DFT results

Within r²SCAN, Cu6P2S (Immm) is found to have a density of 6.36 g/cm³, an energy above competing phases of 27 meV/atom, a cohesive energy of 3.81 eV/atom and a states at Fermi level of 0.37 per eV per atom.
Within r²SCAN, NaCa2N (P-3m1) is found to have a density of 1.80 g/cm³, an energy above competing phases of 11 meV/atom, a cohesive energy of 3.17 eV/atom and a states at Fermi level of 0.32 per eV per atom.
Within r²SCAN, Ca2ZrTiO6 (R3) is found to have a density of 4.07 g/cm³, an energy above competing phases of 41 meV/atom and a cohesive energy of 6.64 eV/atom.
Pt2SbTe2 (R3m) was studied in r2SCAN+rVV10, where its density equals 10.57 g/cm³, its energy above competing phases equals 51 meV/atom, its cohesive energy equals 4.40 eV/atom and its states at Fermi level equals 0.35 per eV per atom.
Within r²SCAN, Zr2Se3 (C2/m) is found to have a density of 5.99 g/cm³, an energy above competing phases of 12 meV/atom, a cohesive energy of 5.37 eV/atom and a states at Fermi level of 0.50 per eV per atom.
Within r2SCAN+rVV10, Pb2GeBr6 (P31m) is found to have a density of 5.73 g/cm³, an energy above competing phases of 28 meV/atom and a cohesive energy of 2.97 eV/atom.
ScCl2 (P-3m1) was studied in GGA-PBEsol, where its density equals 2.78 g/cm³ and its states at Fermi level equals 0.54 per eV per atom.
Within r²SCAN, strontium zinc oxysulfide (P63mc) is found to have a density of 4.35 g/cm³, an energy above competing phases of -3 meV/atom and a cohesive energy of 4.32 eV/atom.
Within r2SCAN+rVV10, SnCl3 (P31c) is found to have a density of 3.25 g/cm³, an energy above competing phases of -2 meV/atom and a cohesive energy of 3.05 eV/atom.
Within r²SCAN, BaTaVO6 (Pc) is found to have a density of 6.52 g/cm³, an energy above competing phases of 51 meV/atom and a cohesive energy of 6.55 eV/atom.
NaPd3Tl5 (P6/mmm) was studied in r²SCAN, where its density equals 10.38 g/cm³, its energy above competing phases equals 34 meV/atom, its cohesive energy equals 2.81 eV/atom and its states at Fermi level equals 0.43 per eV per atom.
Within GGA-PBE, SrAuSb (P-6m2) is found to have a density of 7.67 g/cm³, an energy above competing phases of 34 meV/atom, a cohesive energy of 3.31 eV/atom and a states at Fermi level of 0.25 per eV per atom.
Within r²SCAN, LiMgPt3Zn (P3m1) is found to have a density of 13.47 g/cm³, a cohesive energy of 4.34 eV/atom and a states at Fermi level of 0.133 per eV per atom.
Within r2SCAN+rVV10, SrPb2As2 (R-3m) is found to have a density of 7.22 g/cm³, an energy above competing phases of -106 meV/atom, a cohesive energy of 3.54 eV/atom and a states at Fermi level of 0.00 per eV per atom.
LaAu2Si2 (I4/mmm) was studied in r²SCAN, where its density equals 9.98 g/cm³, its energy above competing phases equals -34 meV/atom, its cohesive energy equals 4.72 eV/atom and its states at Fermi level equals 0.26 per eV per atom.
ScRh2Tl (Fm-3m) was studied in r²SCAN, where its density equals 11.27 g/cm³, its energy above competing phases equals -42 meV/atom, its cohesive energy equals 4.89 eV/atom and its states at Fermi level equals 0.18 per eV per atom.